Computed values

Crystal	Space group	Case	Functional	Remark	Result
HgSe	-	thin (110)-oriented layer, approx. thickness 9 Å, S instead of the outermost Se	LAK	-	ionization energy 5.74 eV
monoclinic Hg2Zn3S2Te3	Cm	neutral sulfur vacancy (V_{S}) (next to 4 Hg), 30 atoms per supercell	DFT (LDA)	doubtful	cell spin magnetic moment 0.171 μB; largest on-site spin moment 0.013 μB
rhombohedral In2AlGaO6	R3	-	DFT (LDA)	doubtful: it includes the strain energy of another functional's geometry	E_mix (ref. InAlO3 and InGaO3, both R32) -1.180 meV atom⁻¹
trigonal InAlP2	P3m1	neutral aluminum antisite on the phosphorus site (Al_{P}) (next to 4 Al), 32-site supercell, all Δμ = 0 relative to the elemental phases	PBE+D4	doubtful	formation energy 3.91 eV
orthorhombic ZnAs (010) surface	Pbca	7.3 Å thick film	HSE06@PBE	-	EA 3.66 eV
B2 CoFe (110) surface	-	10.0 Å thick film	DFT (PBE)	-	surface energy per unit area 2.29 J m⁻²
monoclinic TaTe4	C2/c	-	DFT (PBE)	-	cell length a 9.381 Å; b lattice parameter 9.398 Å; cell parameter along the c axis 6.927 Å
rutile-type CaBr2 (001) surface	P4_2/mnm	6.6 Å thick film	PBEsol+D3	-	ionization energy 6.19 eV
rhombohedral GaS	R-3m	atomically thin sheet, layer count 3	rev-vdW-DF2	-	cleavage energy 0.27 J m⁻²
BiSbSeTe2	Pm	-	r²SCAN+D3(BJ)	-	electron effective mass m* 0.17 mₑ
hexagonal TaNb4N5	P-6m2	-	PET-OMAD-S (machine-learned potential)	-	enthalpy of formation -1.35 eV atom⁻¹
Rb2SnI6	Fm-3m	-	DFT (PBEsol)	-	enthalpy of formation -1.07 eV atom⁻¹
NbW2S6	-	sulfur-site bismuth (Bi_{S}) (next to 1 Nb and 2 W) in a sheet, 1 in every 30 substituted	DFT (PBEsol)	-	density of states within about 0.4 eV of the Fermi energy 0.335 states/eV per atom
orthorhombic Al2InN3	Cmc2_1	nitrogen-site carbon (C_{N}) (3-fold site), 1 in every 18 substituted	DFT (r2SCAN)	-	calculated largest energy gap near the Fermi level 1.473 eV; calculated electronic gap between occupied and empty levels 0.344 eV
cubic LiSrTiH6	F-43m	titanium-site platinum (Pt_{Ti}), 1 in every 4 substituted	DFT (PBE)	doubtful: it includes the strain energy of another functional's geometry	substitution energy -2.39 eV
rhombohedral Li3InGa	R3m	-	DFT (PBEsol)	-	cell length a 4.525 Å; cell parameter along the c axis 14.14 Å
ZnCo2S4	I41/amd	Se substituting for S, 1 in 16	hybrid DFT (HSE06)	-	calculated largest energy gap near the Fermi level 1.612 eV; calculated electronic gap between occupied and empty levels 1.612 eV
TiSiO4	Cmmm	(100) surface, 15.6 Å film	HSE03	-	ionization energy 8.46 eV
rhombohedral CdZnS2 (11-20) surface	R3m	6.0 Å thick film	DFT (PBEsol)	doubtful: it includes the strain energy of another functional's geometry	surface energy per unit area 0.45 J m⁻²
trigonal Ga2AsBi	P3m1	-	DFT (PBE)	doubtful	Voigt–Reuss–Hill shear modulus 20.35 GPa; Hill Young's modulus EH 53.09 GPa; C11 70.70 GPa; C12 41.72 GPa; C13 20.22 GPa; C33 101.9 GPa
trigonal Hf2TiC3	P-3m1	carbon-site nitrogen (N_{C}) (next to 3 Hf and 3 Ti), 1 in every 12 substituted	PW91	-	density of states within about 0.4 eV of the Fermi energy 0.170 states/eV per atom
orthorhombic Ti3CoPd2Ge3	Amm2	-	DFT (LDA)	doubtful: it includes the strain energy of another functional's geometry	enthalpy of formation -0.73 eV atom⁻¹
B20 PtAl	-	neutral platinum vacancy (V_{Pt}), 32-site supercell, μ_Al at the Al-rich limit	DFT (r2SCAN)	-	formation energy -0.03 eV
triclinic HfTi6N7	P-1	neutral hafnium antisite on the titanium site (Hf_{Ti}) (site 2 of 3), 28-site supercell, all Δμ = 0 relative to the elemental phases	DFT (r2SCAN)	doubtful: it includes the strain energy of another functional's geometry	formation energy -0.02 eV